[RPBE] O diffusion along the Σ19 (116)[1-10] symmetric tilt grain boundary in bcc Mo (remark: the same calculation in r2SCAN missed its lab check): interstitial O E_m ∥ [1-10] = 0.69 eV, interstitial O E_m ∥ [33-1] = 2.47 eV